| Formula | System | Method | Remark | Result |
|---|---|---|---|---|
| Si(001)-(2×1):H | reaction GeH2(g) + H* → GeH3* (insertion in a surface bond) at a surface Ge atom next to Si, 2.36 nm² cell | transition-state theory on ωB97M-V//r2SCAN+rVV10 with a CCSD(T) cluster correction | not checked against measurements | log10(k/s⁻¹) from the adsorbed state at 400 °C 11.6; log10(k/s⁻¹) from the adsorbed state at 600 °C 12.1; log10(k/s⁻¹) from the adsorbed state at 800 °C 12.4 |
| Si(001)-(2×1):H | reaction H* + H* → H2(g) (recombinative desorption) at neighbouring atoms of two dimers in one row (Si-H and Si-H), 2.36 nm² cell | transition-state theory on HSE06-D3(BJ)//r2SCAN+rVV10 | r2SCAN+rVV10 missed its lab check on barriers | log10[k(400 °C)/s⁻¹] -2.9; log10[k(600 °C)/s⁻¹] 1.0; log10[k(800 °C)/s⁻¹] 3.5; log10[k(1000 °C)/s⁻¹] 5.1 |
| (0001) surface of β-Si3N4 with 6.0 NH2 nm⁻² and 6.0 NH nm⁻² | etch step (*N)2(*NH)Si(NH2) + HF(g) + NH3(g) → (*N)(*NH)SiF(NH2) + *NH + NH3(g) (HF breaking the Si-N back bond (to *N), with NH3 as the proton's relay), 1.50 nm² cell | transition-state theory on r2SCAN+rVV10 | this method missed its lab check on barriers | log10(k/s⁻¹) from the adsorbed state at 25 °C -17.0; log10(k/s⁻¹) from the adsorbed state at 250 °C -4.5; log10(k/s⁻¹) from the adsorbed state at 600 °C 2.2 |
| α-cristobalite SiO2(101) with 4.9 Q3 silanols (single Si-OH) per nm² | reaction O-TaCl4* + GeH4 → O-TaHCl3* + GeH3Cl (ligand swap with a co-reactant; following O-H* + TaCl5 → O-TaCl4* + HCl; the grafted Ta is bonded to one O and one OH of the surface), 1.63 nm² cell | transition-state theory on r2SCAN+rVV10 | not checked against measurements; the products lie above the transition state | log10(k/s⁻¹) from the adsorbed state at 300 °C 2.0; log10(k/s⁻¹) from the adsorbed state at 400 °C 3.5 |
| OH-terminated α-Al2O3(0001) with a bridging-OH coverage of 15.3 per nm² | reaction O-AlMe2* + O3 → O-AlMe(CH2-OOOH)* (oxidant's insertion; following O-H* + AlMe3 → O-AlMe2* + CH4; the grafted Al is bonded to one O and one OH of the surface), 1.37 nm² cell | transition-state theory on r2SCAN+rVV10 | not checked against measurements; a higher saddle may lie on the way; an electron probably moves on adsorption; its electronic state is in doubt; one determinant describes ozone poorly; the surface has already gained unpaired spins | log10(k/s⁻¹) from the adsorbed state at 100 °C 1.3; log10(k/s⁻¹) from the adsorbed state at 200 °C 3.7; log10(k/s⁻¹) from the adsorbed state at 300 °C 5.2; log10(k/s⁻¹) from the adsorbed state at 400 °C 6.3 |
| hydroxylated monoclinic HfO2(-111) with 2.3 terminal and 2.3 bridging OH/nm² | reaction O-H* + Hf(MeCp)2Me(OMe) → O-Hf(MeCp)Me(OMe)* + MeCpH (first ligand exchange), 1.31 nm² cell | transition-state theory on r2SCAN+rVV10 | this method missed its lab check on barriers; a higher saddle may lie on the way; crowded by its periodic images | log10(k/s⁻¹) from the adsorbed state at 100 °C -3.0; log10(k/s⁻¹) from the adsorbed state at 200 °C 0.3; log10(k/s⁻¹) from the adsorbed state at 300 °C 2.5; log10(k/s⁻¹) from the adsorbed state at 400 °C 4.0 |
| H-covered Ge0.875Sn0.125(001)-2×1, strained to the lattice of Ge (−1.9%) | reaction H* + H* → H2(g) (recombinative desorption) at the two atoms of one dimer (Ge-H and Ge-H), 2.56 nm² cell | transition-state theory on rev-vdW-DF2//r2SCAN+rVV10 | r2SCAN+rVV10 missed its lab check on barriers; one random arrangement of the alloy | log10[k(300 °C)/s⁻¹] -1.3; log10[k(400 °C)/s⁻¹] 0.9; log10[k(500 °C)/s⁻¹] 2.6 |